With scalar-relativistic r2SCAN, we obtain for an isolated pair of neutral Ar and Ag atoms (lowest electronic state found, classical scattering by the repulsive part of the potential, by centre-of-mass energy) (remark: not checked against measurements) a momentum transfer cross-section σmt at a collision energy of 100 eV of 4.03 Å², a momentum transfer cross-section σmt at a collision energy of 300 eV of 2.45 Å², a momentum transfer cross-section σmt at a collision energy of 1000 eV of 1.32 Å² and a momentum transfer cross-section σmt at a collision energy of 3000 eV of 0.647 Å². Calculations on the N-H pair (N_{O}–Hᵢ) in bixbyite indium oxide (space group Ia-3, No. 206) (q = 0, point group C1) with HSE06 at r2SCAN's lattice yield a H···A distance (A = nearest acceptor faced by the defect H, here O) of 2.001 Å and a length of the defect's N-H bond of 1.024 Å. With PBE0-D3(BJ), we obtain for the gas-phase reaction Al(C2H5)2(CH3) → AlH(C2H5)(CH3) + C2H4 (remark: the same calculation in ωB97M-V missed its lab check on main-group barriers; the saddle lies below the separated products) an activation enthalpy of an individual reaction step at 298 K of 120.2 kJ mol⁻¹ and a ΔS‡(298 K, 1 bar), single step of -22 J/(mol K). With harmonic transition-state theory on RPBE//rev-vdW-DF2, we obtain for the reaction Si2H6* → 2 SiH3* on Si-terminated CoSi2(111) precovered with 3.6 CO per nm² (1.12 nm² cell) (remark: the reactant is unbound in this method, so this means little) a log10 of the forward rate constant in s⁻¹ at 200 °C of -4.5, a log10 of the forward rate constant in s⁻¹ at 300 °C of -1.7 and a log10 of the forward rate constant in s⁻¹ at 400 °C of 0.2. With B2GP-PLYP-D3(BJ)//ωB97X-D3(BJ), we obtain for electron-impact polar dissociation of Ag(C₂H₄) gas to Ag⁻ + C₂H₄⁺ (remark: not checked against measurements) a 0 K thermochemical threshold energy of 9.25 eV. Calculations on N on O's site in amorphous In-Ga-Zn oxide (In:Ga:Zn = 2:2:1) (at an O site originally bonded to Ga at 1.85 Å, Ga at 1.86 Å, In at 2.25 Å, Fermi level at the conduction band minimum, against ½N2 and ½O2) with DD-PBE0 (remark: a learned potential made the glass; not checked against measurements, and a related check on crystals missed; a single hole may be bound too weakly; one site in one model) yield an energy required to form the defect in charge state 0 of 4.65 eV. Calculations on a substitutional Ag impurity at the Al site in α-alumina (most stable configuration of each charge state) with DD-r2SCAN (remark: the supercell may bias an open shell's anisotropy; not checked against measurements) yield a minimum principal component of the elastic dipole tensor for q = 0 (positive = expansive) of 13.8 eV, an intermediate eigenvalue of the elastic dipole tensor in charge state 0 (positive for lattice expansion) of 15.9 eV and an elastic dipole tensor, max. principal value (q = 0, > 0 for expansion) of 15.9 eV. Calculations on substitutional N on the O site in amorphous In-Ga-O (In:Ga = 2:1) (original O-site coordination: 1 Ga + 2 In at 1.83, 2.03 and 2.11 Å, respectively) with hybrid DFT (HSE06) (remark: a learned potential made the glass; not checked against measurements, and a related check on crystals missed; a single hole may be bound too weakly; one site in one model) yield an effective Hubbard correlation energy U of the defect of 0.09 eV. Calculations on the reaction [C4H7O]* + Hf(NEtMe)4 → NEtMe* + [C4H7O]Hf(NEtMe)3* (Hf(NEtMe)4 = tetrakis(ethylmethylamido)hafnium) at a full inhibitor layer of butanal (bound by butanal → C4H7O* + ½ H2; 3.8 per nm²), less one molecule per cell, on Ru(0001) (clean surface) (10 Pa gas pressure, 1.57 nm² cell) with transition-state theory on r2SCAN+rVV10 (remark: not checked against measurements; with estimated vibrations) yield a log10 of the prefactor of the reaction from the adsorbed state in s⁻¹ at 250 °C of 9.7 and a log k (base 10, k in s⁻¹) for the surface reaction from the adsorbed state at 250 °C of 1.1. With harmonic transition-state theory on r2SCAN+rVV10//rev-vdW-DF2, we obtain for the reaction MoO(PhMe)* → Mo(PhMe)* + O* on Mo(110) (remark: the same calculation in rev-vdW-DF2 missed its lab check on barriers; the saddle has no imaginary mode on a rigid slab) a log10 of the forward rate constant in s⁻¹ at 200 °C of 3.9, a log10 of the forward rate constant in s⁻¹ at 300 °C of 5.5, a log10 of the forward rate constant in s⁻¹ at 400 °C of 6.6 and a lg(k_rev/s⁻¹) at 300 °C, site-normalised, unit coverages of 4.3. Calculations on a Ga atom (bonded to 4 O at 1.82 to 1.85 Å) in InGaZnO₄ with an amorphous structure (undefected host, quenched structure no. 2) with LAK on r2SCAN geometries (remark: such values missed their lab check; a learned potential made the glass; the sign means little, as η is near 1) yield a quadrupole interaction constant C_Q of the ⁷¹Ga nucleus of 11.3 MHz. With r2SCAN+rVV10, we obtain for polar orthorhombic (Pca21) HfO2 with Ba on 3.12% of the cation sites and compensating vacancies on 1.56% of the O sites (stress-free, one quasi-random Hf31BaO63 cell) a mean net Bader charge of Ba of 1.52 e, a mean net Bader charge of Hf of 2.73 e and a mean net Bader charge of O of -1.36 e. Calculations on the reaction Si-O + NH3 → Si-NH2 + H-O of one molecule with one Si-O bond in x = 1.75 composition of a-SiOₓ modeled by Si₄₀O₇₀ (one bond chosen for product stability, 1.63 Å long, coordination 4 O at the attacked Si and 2 Si at the leaving O, angle at that O 139°) with transition-state theory on r2SCAN+rVV10 (remark: not checked against measurements; the glass is a bond-switching model; no tunnelling or back reaction) yield a log10 of the frequency factor in s⁻¹ at 900 °C, zero-point term included of 10.9. Calculations on layered hexagonal GaN, held flat (in-plane lattice fixed to that of wurtzite (0001) at +2% biaxial strain) with DFT-LDA (remark: not checked against measurements) yield a lattice parameter a of 3.216 Å and a c lattice parameter of 4.828 Å. With scalar-relativistic r2SCAN, we obtain for an isolated Cl⁰–Sc⁰ atom pair (most stable electronic state found) an E(next) − E(lowest) for the electron configurations found at R = 2 Å of 0.17 eV. Calculations on cubic niobium (Nb) (space group Im-3m, No. 229) (stretched along [110], otherwise unconstrained) with DFT (r2SCAN) (remark: the structure may change to another form before the highest stress) yield a lateral strain ε_lat normal to the plane containing the load axis and [001] at 3.1% longitudinal tensile strain of -3.2 %, a lateral strain ε_lat normal to the plane containing the load axis and [001] at 3.8% longitudinal tensile strain of -3.6 %, a lateral strain ε_lat normal to the plane containing the load axis and [001] at 5% longitudinal tensile strain of -4.2 %, a lateral strain ε_lat normal to the plane containing the load axis and [001] at 7.5% longitudinal tensile strain of -5.0 %, a lateral strain ε_lat normal to the plane containing the load axis and [001] at 10% longitudinal tensile strain of -5.6 % and a lateral strain ε_lat normal to the plane containing the load axis and [001] at 12.5% longitudinal tensile strain of -6.1 %. With ωB97X-D3(BJ), we obtain for gaseous SnH2F⁻ (singlet, anion of: fluorodihydridotin) a Hirshfeld charge of the tin atom of -0.17 e, a Hirshfeld (stockholder) charge of each H atom of -0.20 e and a Hirshfeld charge of the fluorine atom of -0.43 e. Calculations on a C atom (bonded to 2 H, O and C) of intact adsorbed EtOH on bare Cu(100) slab (0.99 nm⁻² coverage) with RPBE ΔSCF on r2SCAN+rVV10 geometries (remark: not checked against measurements) yield a core-level C 1s binding-energy shift (relative to C bonded to 2 H, O and C in gaseous EtOH, after adding the adsorbate-free surface's work function) of -1.31 eV. With PBEsol on r2SCAN+rVV10 geometries, we obtain for the 180° domain wall on (10-10) in wurtzite Al0.926Zn0.037Hf0.037N (the zigzag inversion boundary IDB*, one random arrangement of 216 sites) (remark: not checked against measurements) a domain wall energy density of 228 mJ/m² and an average activation energy per unit wall area for moving a flat domain wall by one step of 446 mJ/m². Calculations on the Al-O pair (Al_{Ga}–Oᵢ) in beta-gallium oxide (most stable configuration of each charge state) with hybrid DFT (HSE06) (remark: the supercell may bias an open shell's anisotropy; not checked against measurements) yield a strain derivative of the defect formation energy, dE_f/dε, for biaxial tension in the (001) plane, q = +1, EF at the VBM of -91 meV/% and a ∂E_form/∂ε for [100] uniaxial loading with free lateral relaxation, tensile strain positive, charge +1, Fermi energy at the VBM of -2 meV/%. With transition-state theory on optB88-vdW//r2SCAN+rVV10, we obtain for bis(ethylcyclopentadienyl)ruthenium adsorbed on a full inhibitor layer of 1,3-dimethylimidazol-2-ylidene (bound by IMe + H* → C5H9N2*; 0.7 per nm²) on amorphous SiO₂ surface with an OH density of 4.1 nm⁻² (1.45 nm² supercell) (remark: not checked against measurements; one patch of a glass that a learned potential made; the slab has a lower form; with estimated vibrations) an Arrhenius activation energy of molecular desorption at 250 °C of 1.20 eV, a log10(k_des/s⁻¹) for molecular desorption at 150 °C of 3.9, a log10(k_des/s⁻¹) for molecular desorption at 250 °C of 6.7 and a log10(k_des/s⁻¹) for molecular desorption at 350 °C of 8.5. With PBEsol + Boltzmann transport, we obtain for α-molybdenum disilicide (remark: the same calculation in r2SCAN missed its lab check) a ρa(295 K), phonon-limited of 17.6 μΩ cm, an electrical resistivity due to phonon scattering at 295 K, current along c of 12.1 μΩ cm and a direction-averaged phonon-limited resistivity at 295 K of 15.3 μΩ cm. Calculations on interstitial O in a stack with an a-ZrO₂ dielectric and Pt(111) top and bottom electrodes (at interface 1, 1.1 Å away from the last atomic plane of the electrode, 9.9×10¹³ cm⁻²) with DFT (r2SCAN) (remark: one site in one model; not checked against measurements) yield a formation energy with EF at the electrode Fermi level, relative to O₂ molecules of -1.52 eV. Calculations on a W atom (in C5O5W; bonded to 5 C, and to Al and Ni of the surface) of reacted W(CO)6 (split into C5O5W (on Al and Ni) and CO (on Ni)) on clean (110) surface of NiAl (1.08 nm⁻² coverage) with r2SCAN+rVV10 (remark: other products may be lower) yield a shortest W–C bond of 1.99 Å, a max. W-C bond distance of 2.07 Å, an adsorbate–surface W–Al bond length of 2.83 Å, an adsorbate–surface W–Ni bond length of 2.87 Å and a vertical distance above the highest heavy atom of the adsorbate-free surface of 2.3 Å. With DFT-LDA, we obtain for wurtzite AlN alloyed with Mg and W at 12.5% and 4.17% of the cation sites, respectively (stress-free, Al₄₀Mg₆W₂N₄₈ SQS supercell, one configuration) (remark: the same calculation in r2SCAN+rVV10 missed its lab check) an ion-clamped dielectric constant perpendicular to c of 4.86 and an optical dielectric constant along the c-axis of 5.32. With r2SCAN with HSE06 band edges, we obtain for a substitutional S impurity at the O site in B-tantalum pentoxide (space group C2/c, No. 15) (2-fold Ta-coordinated 4e site, d_avg = 1.91 Å, each μ fixed at its elemental-phase value) (remark: not checked against measurements) a formation energy with the Fermi level at midgap of 4.13 eV and a q minimizing the formation energy E_f(q) at EF = Eg/2 above the VBM of 0.00 e. With PBE0-D3(BJ)//ωB97X-D3(BJ), we obtain for the gas-phase reaction CH3C(O)OH + Si(OCH3)(OSiH3)3 → CH3OH + Si(OSiH3)3(OC(O)(CH3)) (second reactant: a molecular model of a methoxy group; surface modeled: silica) (remark: not checked against measurements) a ΔrH(298 K) of 5.3 kJ mol⁻¹. Calculations on the gas-phase dissociative ionization e⁻ + ScH(OMe)2 → Sc(OMe)2⁺ + H + 2 e⁻ with B2GP-PLYP-D3(BJ)//ωB97X-D3(BJ) (remark: not checked against measurements) yield a 0 K thermochemical threshold energy of 8.70 eV. With rev-vdW-DF2//r2SCAN+rVV10, we obtain for the reaction YH* + F* + SiH4(g) → YH2* + SiH3F(g) at a top Y atom (originally bonded to 8 F) on (010) facet of YF₃ (1.66 nm² surface cell) (remark: not checked against measurements) a reaction energy of ligand uptake of 1.12 eV. With r2SCAN+rVV10, we obtain for tricarbonyl(trimethylenemethane)ruthenium adsorbed on a full inhibitor layer of HCOOH (bound by HCOOH → CHO2* + ½ H2; 5.6 per nm²) on bare TiN(100) slab (1.78 nm² supercell) (remark: not checked against measurements) an adsorption energy for molecular (undissociated) adsorption, negative if favorable of -0.57 eV. With PBEsol on HSE06 geometries, we obtain for La on Hf's site in HfZrO4 (space group Pc) (polar orthorhombic phase, Hf and Zr in alternate (001) planes, charge +1, spin 1, about C1 symmetry) (remark: a lower, rearranged state exists; the defect's images may have set the spin's place) a spin population summed over all Hf atoms of -0.03 electrons, a spin population summed over all La atoms of 0.05 electrons, a spin population summed over all O atoms of 2.00 electrons and a spin population summed over all Zr atoms of -0.01 electrons. Calculations on germanium dangling bond with two Ge neighbors and one O neighbor, near the interface between Ge(001) and Al₂O₃ (0.3 Å into the Ge from interface 2, the lower (001) face of Ge against Al2O3, total charge 0, reaction: Ge• + HF → Ge-F + H) with r2SCAN+rVV10 (remark: one path at one site in one model; the released atom ends up bonded, not free; a doubtful saddle; no saddle lies above both ends; not checked against measurements) yield a reverse reaction barrier of 0.23 eV.